We ran WC on CoNi₃SiGe (space group P3m1, No. 156) (6 GPa) and found that its near-Fermi-level density of states (DOS, window half-width ≈ 0.2 eV) is 0.557 states/eV per atom.
When ordered Sn₀.₀₆₂₅Ge₀.₈₇₅Si₀.₀₆₂₅ (space group P3m1, No. 156) is calculated with r2SCAN, the a is 4.034 Å, the cell parameter along the c axis is 26.53 Å, the mass per unit volume is 5.168 g/cm³ and the mean nearest-neighbour distance is 2.458 Å.
When CSe₂ (space group P4₂/mnm, No. 136) is calculated with PBEsol (remark: doubtful: it includes the strain energy of another functional's geometry), the ΔHf is 0.84 eV atom⁻¹.
We ran MACE-MPA-0+D3(BJ) (machine-learned potential) on LaAlP2O6 (space group R-3m) and found that its V/N is 11.5 Å^3/atom.
We ran HSE06+D3 on C₇H₉N (space group Fdd2, No. 43) and found that its longest H bond length in the first coordination shell is 1.093 Å.
We ran SevenNet-0 (machine-learned potential) on Pb2LiCuS2F2 (space group P-4m2) and found that its bulk modulus B is 55 GPa.
When ordered CuI₀.₇₅Cl₀.₂₅ (space group P-43m, No. 215) is calculated with GFN1-xTB (tight binding), the hole eff. mass (directional harmonic avg.) is 1.102 m_0.
We ran PET-MAD-S 1.6 (machine-learned potential) on KLi2Pb2Cl8 (space group P-1) (remark: without LO-TO splitting) and found that its highest-frequency Γ mode without LO–TO splitting is 455 cm⁻¹.
When the palladium indium chloride PdInCl₆ (space group P-1, No. 2) is calculated with PET-OMAD-S (machine-learned potential), the ΔHf is -0.70 eV atom⁻¹.
When intermetallic VCu₈ (space group I4/mmm, No. 139) is calculated with PBEsol, the near-Fermi-level density of states (DOS, window half-width ≈ 0.2 eV) is 0.741 states/eV per atom, the spin polarisation near the Fermi level is 33.48 % and the maximum site-projected spin moment is 1.735 μB.
We ran SevenNet-0 (machine-learned potential) on NbWCN (space group P3m1, No. 156) (12 GPa) and found that its V/N is 10.6 Å^3/atom.
When Ti4CrMoPt2 (space group P4/mmm) is calculated with r2SCAN, the νH is 0.362, the longitudinal sound velocity vl (polycrystalline) is 5.222 km s⁻¹, the polycrystalline transverse sound velocity is 2.426 km s⁻¹ and the Debye temperature from elastic constants is 329.2 K.
We ran PBEsol on intermetallic NbRu₂Zn (space group Fm-3m, No. 225) (at the lattice parameters of WRu₂Zn) and found that its near-Fermi-level density of states (DOS, window half-width ≈ 0.2 eV) is 0.845 states/eV per atom, its average Fermi velocity is 3.629 10⁵ m/s, its Voigt–Reuss–Hill shear modulus is 97.05 GPa, its E_Hill is 260.6 GPa, its second-order elastic constant C11 is 362.0 GPa and its second-order elastic constant C12 is 232.4 GPa.
We ran PBEsol on the strontium nickel selenide SrNiSe₃ (space group P6₃mc, No. 186) and found that its V/N is 22.2 Å^3/atom.
We ran PBEsol+DMFT on ordered Hf₀.₅Ti₀.₅TaO₄ (space group P2/m, No. 10) (remark: doubtful: differences from other cells or methods may come from unequal k-meshes, smearings or other settings) and found that its largest persistent d-electron local moment in the paramagnet is 0.867 μB, its maximum equal-time d-shell moment is 1.334 μB and its ratio of the quasiparticle effective mass to the band mass is 2.247.
When In₃BP₂Sb₂ (space group Cm, No. 8) is calculated with PET-MAD-S 1.6+D3(BJ) (machine-learned potential), the V/N is 25.1 Å^3/atom.